{"compound": "non-crystalline Al2O3 layer over a non-crystalline In3GaZn2O8 underlayer", "system": "O vacancy with added H (charge +1; 0.8 Å into the amorphous In3GaZn2O8 from the interface; nearest its centre are H at 0.0 Å, Al at 1.7 Å and In at 2.0 Å) in a stack", "method": "PBEsol on HSE06 geometries", "remark": "atoms' shifts narrowly missed their lab check; one small model of the interface", "initial-state shift in the 2p binding energy of one aluminum atom caused by the defect centered 1.7 Å away [eV]": 0.67, "initial-state shift in the 3d binding energy of one indium atom caused by the defect centered 2.0 Å away [eV]": 0.56, "defect-induced O 1s XPS binding energy shift in the initial-state approximation for the one atom of the lower-valued of 2 types located 2.7 Å from the center of the defect [eV]": 0.24, "change in O 1s binding energy on introducing the defect (initial-state model, single atom, higher in value of 2 kinds of site 2.7 Å from the defect centre) [eV]": 0.66, "defect-induced O 1s XPS binding energy shift in the initial-state approximation for the one atom of the lower-valued of 2 types located 2.8 Å from the center of the defect [eV]": 0.17, "change in O 1s binding energy on introducing the defect (initial-state model, single atom, higher in value of 2 kinds of site 2.8 Å from the defect centre) [eV]": 0.35}
{"compound": "amorphous Al2O3 on amorphous InGaZn4O7", "system": "In on Al's site (charge 0; 2.1 Å into the amorphous Al2O3 from the interface; nearest its centre are In at 0.0 Å, O at 2.0 Å and O at 2.0 Å) in a stack", "method": "PBEsol on HSE06 geometries", "remark": "atoms' shifts narrowly missed their lab check; one small model of the interface", "initial-state shift in the 2p binding energy of one aluminum atom caused by the defect centered 3.0 Å away [eV]": -0.07, "initial-state shift in the 2p binding energy of one zinc atom caused by the defect centered 3.1 Å away [eV]": 0.04, "initial-state shift in the 2p binding energy of one zinc atom caused by the defect centered 3.2 Å away [eV]": -0.09, "defect-induced Al 2p XPS binding energy shift in the initial-state approximation for the one atom of the lower-valued of 2 types located 3.2 Å from the center of the defect [eV]": -0.13, "change in Al 2p binding energy on introducing the defect (initial-state model, single atom, higher in value of 2 kinds of site 3.2 Å from the defect centre) [eV]": 0.06, "initial-state shift in the 1s binding energy of one oxygen atom caused by the defect centered 3.3 Å away [eV]": 0.10}
{"compound": "non-crystalline Al2O3 layer over a non-crystalline InGaZnO4 underlayer", "system": "O vacancy with added H and F (charge +2; 0.1 Å into the amorphous Al2O3 from the interface; nearest its centre are F at 0.6 Å, H at 1.4 Å and Al at 2.0 Å) in a stack", "method": "PBEsol on HSE06 geometries", "remark": "atoms' shifts narrowly missed their lab check; one small model of the interface; includes a wider rearrangement of the stack", "initial-state shift in the 2p binding energy of one aluminum atom caused by the defect centered 3.2 Å away [eV]": 0.52, "initial-state shift in the 1s binding energy of one oxygen atom caused by the defect centered 3.3 Å away [eV]": 0.53, "initial-state shift in the 1s binding energy of one oxygen atom caused by the defect centered 3.4 Å away [eV]": 0.73, "initial-state shift in the 2p binding energy of one zinc atom caused by the defect centered 3.6 Å away [eV]": 0.49, "initial-state shift in the 2p binding energy of one gallium atom caused by the defect centered 3.7 Å away [eV]": 0.05, "initial-state shift in the 1s binding energy of one oxygen atom caused by the defect centered 3.8 Å away [eV]": 0.17}
{"compound": "Al2O3 on Al0.25Ga0.75N(0001)", "system": "O vacancy with added F (charge +1; 0.8 Å into the amorphous Al2O3 from the interface at the Ga face (0001) of Al0.25Ga0.75N; nearest its centre are F at 0.0 Å, Al at 1.9 Å and Ga at 2.0 Å) in a stack", "method": "PBEsol on HSE06 geometries", "remark": "atoms' shifts narrowly missed their lab check; one small model of the interface; the glass has partly ordered", "initial-state shift in the 2p binding energy of one aluminum atom caused by the defect centered 1.9 Å away [eV]": 0.85, "initial-state shift in the 2p binding energy of one gallium atom caused by the defect centered 2.0 Å away [eV]": 1.01, "initial-state shift in the 2p binding energy of one aluminum atom caused by the defect centered 2.1 Å away [eV]": 0.79, "initial-state shift in the 1s binding energy of one oxygen atom caused by the defect centered 2.4 Å away [eV]": 0.69, "initial-state shift in the 1s binding energy of one oxygen atom caused by the defect centered 2.6 Å away [eV]": 0.45, "initial-state shift in the 1s binding energy of one nitrogen atom caused by the defect centered 2.7 Å away [eV]": 0.65}